Task: estimate the PET-OMat-S (machine-learned potential) result for a neutral $\mathrm{V_{La}}$ center (site 3 of 4) in La$_9$ScSn$_2$ intermetallic (P4/mmm) (24-atom cell, from the pure elements).
Answer: formation energy 1.04 eV